Formula & Space group & Case & Functional & Defect formation energy [eV] \\
\hline
BaZn$_{2}$Bi$_{2}$ & I4/mmm & neutral Bi vacancy, 25-atom supercell, referenced to the pure elements & SevenNet-0 (machine-learned potential) & 0.56 \\